H-terminated Ge(111) (one H per surface Ge atom), etch step (*Ge)3GeH + HF(g) → (*Ge)2GeHF + *GeH (HF breaking the Ge-Ge back bond), 1.25 nm² surface cell | r2SCAN+rVV10 | change in outward dipole moment per cell from the initial surface to the transition state: -0.14 e Å | Hirshfeld charge at the saddle point on the F atom taking part in the reaction: -0.14 e | Hirshfeld charge at the saddle point on the H atom taking part in the reaction: 0.04 e | outward dipole moment of the cell with the products adsorbed, relative to the unreacted surface: -0.16 e Å
Co (P6₃/mmc, #194), freestanding (112̄0) thin film (t = 0.74 nm), 6-monolayer film, J ∥ [11̄00], 300 K | r2SCAN on rescaled PBEsol geometries (remark: not checked against measurements) | Sharvin conductance per unit width: 8.54 G₀/nm | ballistic electrical conductance divided by cross-section area: 0.890 ×10¹⁵ S/m² | ballistic conductance per unit area normalised by its bulk value: 0.865 | (σ/τ)/(σ/τ)_bulk at equal constant τ: 0.880 | percentage of ballistic conductance carried by majority-spin electrons: 59 %